crystal, space group, method, result
orthorhombic AgInBi, Immm, LDA, DOS near E_F (about ±0.2 eV) 0.399 states/eV per atom
AgZnPO4, I-4, GGA-PBEsol, enthalpy of formation -1.66 eV atom⁻¹